Computed values

1. Ti2Mo2C3 (space group No. 12): anisotropic Eliashberg theory in PBEsol superconducting transition temperature from anisotropic Eliashberg theory 0.0 K
2. Ca3LaIn4 (space group R-3m): anisotropic Eliashberg theory in PBEsol superconducting transition temperature from anisotropic Eliashberg theory 0.6 K
3. Sr2Ag5Ga5 (space group No. 47): anisotropic Eliashberg theory in PBEsol superconducting transition temperature from anisotropic Eliashberg theory 2.1 K
4. ScTi2Al5 (space group No. 123): anisotropic Eliashberg theory in PBEsol superconducting transition temperature from anisotropic Eliashberg theory 0.2 K